Calculated properties

Compound  Space group  System  experiment  Method  Remark  Result
KGaF4  I-4m2, tetragonal  -  -  PET-MAD-S 1.6 (machine-learned potential)  -  lowest optical phonon frequency at Γ (imaginary shown as negative) -37.40 cm⁻¹
MnPS3  C2/m, monoclinic  -0.5% biaxial strain parallel to (001)  -  rev-vdW-DF2  -  V/N 19.8 Å^3/atom
ScAlO3  Pm-3m, cubic  -  -  DFT-PBEsol  -  formation enthalpy -2.95 eV per atom
V2AlGaO6  R3, rhombohedral  -  -  PW91  doubtful: it includes the strain energy of another functional's geometry  formation enthalpy -2.41 eV per atom
SrMgGe  F-43m, cubic  using the CaMgGe cell parameters  -  DFT (LDA)  -  average electron effective mass 0.44 m₀
Ga3NSe3  P-62m, hexagonal  3 GPa  -  PBE+D3(BJ)  -  hole effective mass m_h* harmonically averaged over directions 0.931 m₀
SiGe  P3m1  +3.6% biaxial strain in the (0001) plane  -  PET-OMAD-S (machine-learned potential)  -  V/N 22.4 Å^3/atom
TiAl  P4/nmm, tetragonal  [100] axis strained uniaxially by -1.5%  -  MEAM (force field)  without LO-TO splitting  ω_max(Γ) 360 cm⁻¹
Mg5Zn3O8  R3m, rhombohedral  +1% (0001) biaxial strain, out-of-plane dimension fixed  -  DFT-PBE  -  computed direct gap E_g,dir 1.758 eV
GaAlN2  Pm, monoclinic  -  -  MACE-MPA-0 (machine-learned potential)  -  relative energy vs. the P2/m polymorph -9.02 meV per atom
HfTaSe2Te2  -  sheet, ε_xx = +4%, other strain components zero, x ∥ shortest lattice vector  -  DFT-PBEsol  -  density of states within about 0.2 eV of the Fermi energy 0.476 states/eV per atom; strain energy E_s 12.50 meV per atom; in-plane uniaxial stress (+ tensile, − compressive) 2.483 N/m
rhombohedral Al4C3  R-3m  +2% uniaxial strain along [0001], other dimensions held  -  DFT-PBE  -  strain energy E_s 4.837 meV per atom; uniaxial stress (tension positive) 6.634 GPa
fcc Cu  -  -  bulk modulus 139 GPa (extrapolated to 0 K)  EAM (force field)  -  bulk modulus K 138 GPa
BaMgB8  Pmn2_1, orthorhombic  -  -  DFT-PBE  -  formation enthalpy -0.05 eV per atom
Tl2RbBiI6  Fm-3m, cubic  -  -  SevenNet-0 (machine-learned potential)  without LO-TO splitting  ω_max(Γ) 127 cm⁻¹
SnSiGe2  P-4m2, tetragonal  [100] axis strained uniaxially by -2%  -  rSCAN  -  strain energy E_s 3.905 meV per atom; uniaxial stress (tension positive) -2.553 GPa